SiO2 on 3C-SiC(001), C atom (bonded to 4 Si at 1.85 to 1.89 Å; 1.8 Å into the 3C-SiC from the interface) in a stack / HSE06 (remark: one small model of the interface) / ground-state IAO charge of C: -1.12 e